gaseous RuF2(OH), name: difluoro(hydroxo)ruthenium by ωB97M-V//ωB97X-D3(BJ) → ground-state multiplicity 4